{"formula": "K3AuO", "sg": "Pm-3m", "xc": "r2SCAN", "remark": "doubtful", "hole effective mass mh* harmonically averaged over directions [m_0]": 2.092}
{"formula": "hexagonal LaLuO₃", "sg": "P-6m2", "xc": "PET-OMat-S (machine-learned potential)", "average volume per atom [Å^3/atom]": 20}
{"formula": "Tl", "sg": "P63/mmc", "case": "at 1 GPa", "xc": "PBE", "mean density of states in a window of roughly ±0.2 eV centred on EF [states/eV per atom]": 0.430, "mean Fermi speed [10⁵ m/s]": 11.03}
{"formula": "cubic Rb₂S", "case": "[001] axis strained uniaxially by +2.25%", "xc": "r2SCAN", "calculated E_gap [eV]": 2.3}